P at the Mo Σ3 (112) symmetric tilt GB with [1-10] tilt axis (bcc), areal solute density 1/0.73 nm⁻² by r2SCAN (remark: this method missed its lab check) → segregation energy at the most stable site, relative to a substitutional site in bulk Mo (negative = favorable segregation) -0.47 eV